First-principles data

According to rMS-RPBEl, the (001) surface of Pt2AuAg8 [C2/m] (18.3 Å film) has a density of states within about 0.2 eV of the Fermi level of 0.327 states/eV per atom. At the HSE12s level, a sheet of Sn3CuO4 [Amm2] (1 layer) shows a density of states within about 0.2 eV of the Fermi level of 0.071 states/eV per atom. At the WC level, TaCrGaC [P-3m1] shows a density of states within about 0.2 eV of the Fermi level of 0.617 states/eV per atom. At the HSE06 hybrid DFT level, tetragonal MoFe2Pt3 [P4/mmm] shows a density of states within about 0.2 eV of the Fermi level of 0.419 states/eV per atom, a spin polarisation near the Fermi level of -23.73 % and a largest spin moment on one atom of 3.470 μB. According to r2SCAN+SOC, a (110)-oriented cubic MgYPt2 surface [Fm-3m] (7.0 Å slab) (remark: doubtful) has a density of states within about 0.2 eV of the Fermi level of 0.318 states/eV per atom. According to HISS, a (11-20)-oriented rhombohedral MgSc2Pd4Sn surface [R-3m] (4.6 Å slab) (remark: doubtful) has a density of states within about 0.2 eV of the Fermi level of 0.369 states/eV per atom. At the r2SCAN meta-GGA level, hexagonal LaNiGa [P63/mmc] shows a density of states within about 0.2 eV of the Fermi level of 0.905 states/eV per atom. At the r2SCAN meta-GGA level, a (001)-oriented orthorhombic RhPt3In surface [Cmcm] (7.9 Å slab) shows a density of states within about 0.2 eV of the Fermi level of 1.034 states/eV per atom. At the HSE06 hybrid DFT level, a (010)-oriented orthorhombic MnFe3Co2 surface [Cmmm] (6.0 Å slab) shows a density of states within about 0.2 eV of the Fermi level of 0.464 states/eV per atom, a spin polarisation near the Fermi level of -46.95 % and a largest spin moment on one atom of 3.363 μB. At the HSE06 hybrid DFT level, rhombohedral BaCu2Al [R-3m] shows a density of states within about 0.2 eV of the Fermi level of 0.440 states/eV per atom and a mean Fermi velocity of 6.694 10⁵ m/s. According to DFT (PBEsol), a (100)-oriented orthorhombic BaMgAuGa2 surface [Imm2] (4.5 Å slab) has a density of states within about 0.2 eV of the Fermi level of 0.508 states/eV per atom. At the HSE06 hybrid DFT level, the (110) surface of ZrCoNiSn [F-43m] (8.8 Å film) shows a density of states within about 0.2 eV of the Fermi level of 0.444 states/eV per atom. According to r2SCAN meta-GGA, a (11-20)-oriented trigonal Y2ZnGa3 surface [P3m1] (6.5 Å slab) (remark: doubtful) has a density of states within about 0.2 eV of the Fermi level of 0.567 states/eV per atom. According to HISS, Hf2Au3Cu [P4mm] has a density of states within about 0.2 eV of the Fermi level of 0.346 states/eV per atom. According to HSE06 hybrid DFT, a (110)-oriented tetragonal Ru2Pt2NiAl5 surface [P4/mmm] (8.6 Å slab) has a density of states within about 0.2 eV of the Fermi level of 0.249 states/eV per atom. According to WC, a (010)-oriented orthorhombic In3AsSb2 surface [Cmc21] (9.3 Å slab) has a density of states within about 0.2 eV of the Fermi level of 0.374 states/eV per atom. According to DFT (PBEsol), a (100)-oriented tetragonal HfPt2Cu surface [I4/mmm] (5.9 Å slab) has a density of states within about 0.2 eV of the Fermi level of 0.901 states/eV per atom. At the r2SCAN meta-GGA level, a (10-10)-oriented hexagonal iron diboride surface [P63/mmc] (9.6 Å slab) shows a density of states within about 0.2 eV of the Fermi level of 0.225 states/eV per atom, a spin polarisation near the Fermi level of -8.40 % and a largest spin moment on one atom of 2.135 μB. At the r2SCAN+rVV10 level, the (100) surface of HfWO4 [P4/nmm] (7.1 Å film) (remark: doubtful: the cells may differ in a second way, such as a distortion that only some of them made, so their differences needn't come from the stated change) shows a density of states within about 0.2 eV of the Fermi level of 0.233 states/eV per atom. At the BEEF-vdW level, a (10-10)-cut slab of AuGa (roughly 10 Å in thickness, outermost Ga sites occupied by Si) (remark: doubtful) shows a density of states within about 0.2 eV of the Fermi level of 0.345 states/eV per atom. At the HSE06 hybrid DFT level, a (001)-cut slab of FeCo6Ni2 (slab thickness of about 10 Å, indexed in the ordered cell, Co atoms nearest the surface replaced with Mn) shows a density of states within about 0.2 eV of the Fermi level of 0.196 states/eV per atom, a spin polarisation near the Fermi level of 18.89 % and a largest spin moment on one atom of 3.998 μB. At the rMS-RPBEl level, a (010)-oriented orthorhombic MnFe4 surface [Fmmm] (7.8 Å slab) (remark: doubtful) shows a density of states within about 0.2 eV of the Fermi level of 0.962 states/eV per atom, a spin polarisation near the Fermi level of -13.89 % and a largest spin moment on one atom of 2.655 μB. At the DFT-LDA level, a (001)-oriented orthorhombic TlFeBr3 surface [Pnma] (22.6 Å slab) shows a density of states within about 0.2 eV of the Fermi level of 1.394 states/eV per atom, a spin polarisation near the Fermi level of -100 % and a largest spin moment on one atom of 3.329 μB. At the DFT (PBEsol) level, a (10-10)-oriented hexagonal Ca2RhZn3 surface [P63/mmc] (9.2 Å slab) shows a density of states within about 0.2 eV of the Fermi level of 0.568 states/eV per atom. According to r2SCAN+SOC, a (010)-oriented monoclinic Ca2PdAu surface [P21/m] (4.5 Å slab) (remark: doubtful) has a density of states within about 0.2 eV of the Fermi level of 0.543 states/eV per atom. At the rMS-RPBEl level, the (110) surface of MgZrAg [P4/nmm] (11.6 Å film) shows a density of states within about 0.2 eV of the Fermi level of 0.735 states/eV per atom. According to AM05, a (010)-oriented monoclinic Mg2GaGe surface [P21/m] (7.9 Å slab) has a density of states within about 0.2 eV of the Fermi level of 0.420 states/eV per atom. At the DFT (PBEsol) level, a (10-10)-oriented hexagonal hafnium nitride surface [P63/mmc] (5.4 Å slab) shows a density of states within about 0.2 eV of the Fermi level of 0.491 states/eV per atom. At the AM05 level, SrAu3 [R-3m] shows a density of states within about 0.2 eV of the Fermi level of 0.315 states/eV per atom and a mean Fermi velocity of 8.778 10⁵ m/s. According to PBEsol+SOC, a (11-20)-oriented hexagonal Co4PdNi surface [P-6m2] (3.8 Å slab) has a density of states within about 0.2 eV of the Fermi level of 1.347 states/eV per atom, a largest spin moment on one atom of 1.941 μB and a largest orbital moment on one atom, in size of 0.096 μB. According to mTASK, a (100)-oriented tetragonal YPt2Cu2 surface [I4/mmm] (7.5 Å slab) has a density of states within about 0.2 eV of the Fermi level of 0.284 states/eV per atom. At the DFT-LDA level, a free-standing 2D crystal of monoclinic Zr2SSeTe2 [Pm] (N = 4 layers) shows a density of states within about 0.2 eV of the Fermi level of 0.194 states/eV per atom.